Simulation summary

According to RPBE, diffusion of the pair of substitutional Si and a vacancy on Al sites along the (112)[1-10] symmetric tilt grain boundary in θ-CuAl2 (remark: not checked against measurements; the defect's lowest form includes an antisite, and might come apart) has a defect formation energy at the boundary minus that of the same defect in bulk CuAl2 of -1.05 eV.